DFT results

Compound & Symmetry & Theory & Remark & Theoretical DD-RSH-CAM minimum direct gap minus fundamental gap [eV] \\
\hline
Ag₂HgSiSeS₃ & Cm & DD-RSH-CAM with spin-orbit coupling & - & 0.22 \\
CdHfN₂ & P3m1 & DD-RSH-CAM with spin-orbit coupling & - & 0.00 \\
BiZnO₃ & R3 & DD-RSH-CAM with spin-orbit coupling & - & 0.85 \\
MgIn2S4 & Imma & DD-RSH-CAM with spin-orbit coupling & - & 0.00 \\
MgZn₂Se₃ & Imm2 & DD-RSH-CAM with spin-orbit coupling & - & 0.00 \\
Ho2SnI2 & R-3m & DD-RSH-CAM & 4f levels left out & 0.55 \\
Hf(CN₂)₂ & Pbcn & DD-RSH-CAM with spin-orbit coupling & - & 0.04 \\
GaAl₂N₃ & Cmc2₁ & DD-RSH-CAM with spin-orbit coupling & - & 0.00 \\